Computed values

Ag6 Sb1 Sn1 in P-6m2 was studied in PBEsol+D3 (remark: doubtful: it includes the strain energy of another functional's geometry), where its E_mix (ref. Ag3Sn and Ag3Sb, both P63/mmc) equals -2.073 meV/atom.